Computed values

Al2 Hf1 Nd1 in R$\bar{3}$m, rhombohedral was studied in r2SCAN (remark: 4f levels left out), where its calculated band gap equals 0.0 eV.

Cu6 Mn5 O4 Ti13 in R$\bar{3}$m, rhombohedral was studied in r2SCAN, where its maximum magnetic moment on an individual atom equals 3.19 Bohr magnetons, its J$_{s}$ equals 0.08 T, its Fermi-level spin polarization magnitude equals 0.00 % and its magnetic energy difference ΔE = E$_{other}$ − E$_{FM}$ (lowest-energy other order) equals -71 meV per magnetic atom.

Co3 Pd4 Sc3 Sn4 Zr1 in R3m, rhombohedral was studied in PBEsol, where its calculated band gap equals 0.0 eV.

Within r2SCAN, Ag1 F4 Li1 in C2/c, monoclinic is found to have a cell volume per atom of 12 Å³/atom.

In1 Sc3 Se4 in Cmmm, orthorhombic was studied in r²SCAN+rVV10, where its cell volume per atom equals 22 Å³/atom.

Within r²SCAN+rVV10, Ge1 Mo1 P6 Si1 in P1, triclinic is found to have a crystallographic density D$_{x}$ of 4.13 g/cm3, an energy relative to the most stable decomposition products of 96 meV/atom and a cohesion energy of 4.21 eV per atom.

Within r²SCAN+rVV10, Al3 C1 O2 in P3, trigonal (spin polarisation off) is found to have a crystallographic density D$_{x}$ of 3.36 g/cm3, a cohesion energy of 5.94 eV per atom and a total DOS at the Fermi energy of 0.064 per eV per atom.

Within r2SCAN, Nb4 Te8 Ti1 in P6$_{3}$/mmc, hexagonal is found to have a crystallographic density D$_{x}$ of 7.04 g/cm3, an energy relative to the most stable decomposition products of -5 meV/atom, a cohesion energy of 4.36 eV per atom and a total DOS at the Fermi energy of 0.44 per eV per atom.

Within r²SCAN+rVV10, the (310) surface of SrSn3Se4 in Pm-3m is found to have a surface energy per unit area of 0.4 J/m2.

Within r2SCAN, Li7 O2 in P$\bar{3}$m1, trigonal is found to have a magnetic moment of 0.0 μB/atom.

Within r2SCAN, LaZnO2 in P4/nmm is found to have a magnetic moment of 0.0 μB/atom.

AgNbSiS4 in R-3m was studied in r²SCAN+rVV10, where its crystallographic density D$_{x}$ equals 4.65 g/cm3, its energy relative to the most stable decomposition products equals 118 meV/atom, its cohesion energy equals 4.61 eV per atom and its total DOS at the Fermi energy equals 0.34 per eV per atom.

Within r2SCAN, Au8 Ti1 in I4/mmm, tetragonal is found to have a formation energy from the elements of -0.1 eV per atom.

The (01$\bar{1}$2) face of Cr3 Fe1 Te6 Ti1 in R3, rhombohedral was studied in r2SCAN, where its surface energy per unit area equals 0.5 J/m2.

Within r2SCAN, Be1 Mg2 O3 in P6$_{1}$, hexagonal is found to have a magnetic moment of 0.0 μB/atom.

Within r²SCAN+U, Fe1 O5 Sc1 Ta1 in Cc, monoclinic is found to have a maximum magnetic moment on an individual atom of 3.41 Bohr magnetons, a J$_{s}$ of 0.00 T and a magnetic energy difference ΔE = E$_{other}$ − E$_{FM}$ (lowest-energy other order) of -17 meV per magnetic atom.